Simulation summary

Ti3W3Al2 intermetallic [R32, no. 155], (10-10)-oriented surface, 10.2 Å film by PBEsol → work function 4.1 eV
Rh2O3(II)-type ferric oxide [Pbcn, no. 60], (100)-oriented surface, 6.9 Å film by r2SCAN → work function 5.0 eV; vs expt.: Fe2O3 (R-3c): work function 5.4 eV (average for clean surface)
Ti3TaW4 intermetallic [Cmm2, no. 35], (100)-oriented surface, 4.7 Å film by PBEsol → work function 3.8 eV
pentamagnesium digallide [C2/c, no. 15], (001)-oriented surface, 11.3 Å film by LDA → work function 3.6 eV
hafnium indium carbide [R3m, no. 160], (11-20)-oriented surface, 8.2 Å film by vdW-DF → work function 3.0 eV
rock-salt indium arsenide, (110)-oriented surface, 4.0 Å film by r2SCAN → work function 4.7 eV; vs expt.: InAs (F-43m): work function 4.9 eV (single crystal, (110) face, cleaved facet)
CaSn2Bi2 intermetallic [Cmcm, no. 63], (001)-oriented surface, 9.2 Å film by LDA → work function 4.0 eV
Ni8Te (nickel telluride) [I4/mmm, no. 139], (001)-oriented surface, 7.2 Å film by vdW-DF2 → work function 5.1 eV
La2AgCu intermetallic [Pmn21, no. 31], (100)-oriented surface, 4.7 Å film by PBEsol → work function 3.1 eV
Ru2SrGeAs [I4mm, no. 107], (100)-oriented surface, 8.5 Å film by HSE06 → work function 3.9 eV
Ca2Ni2Zn intermetallic [Immm, no. 71], (100)-oriented surface, 4.1 Å film by r²SCAN+rVV10 → work function 3.2 eV
Ag5SnSe6 (silver tin selenide) [C2/m, no. 12], (010)-oriented surface, 11.6 Å film by r²SCAN+SOC → work function 5.0 eV
CaRu4Ge6 (calcium ruthenium germanide) [I-42m, no. 121], (001)-oriented surface, 9.1 Å film by PBEsol (remark: doubtful) → work function 4.8 eV
cobalt monoboride [Pnma, no. 62], (110)-oriented surface, 3.9 Å film by r2SCAN (remark: doubtful) → work function 5.3 eV
Zr2NiZn3 intermetallic, (10-10)-oriented film, about 9 Å thick (on the ordered crystal's own axes), with Hg for the outermost Zn by HSE06 (remark: doubtful) → work function 3.8 eV
LaY2Sc2 [P4/mbm], (100) surface, 9.1 Å film by r2SCAN → work function 3.2 eV